Computed values

FeScZr₂, (001) slab, about 8 Å thick (on the ordered crystal's own axes), with Mn for the outermost Fe by GGA-PBEsol => workfunction 3.68 eV
monoclinic Ag₂Ba₂Sn(010) surface (C2/c, no. 15), 9.4 Å film by HSE06 hybrid DFT (remark: doubtful) => workfunction 2.72 eV
cubic InNbTi₂(110) surface (Fm3̄m, no. 225), 9.2 Å film by DFT-LDA => workfunction 4.20 eV
tetragonal Ru₅YZr₄(101) surface (P4/mmm, no. 123), 9.6 Å film by HSE06 hybrid DFT => workfunction 3.38 eV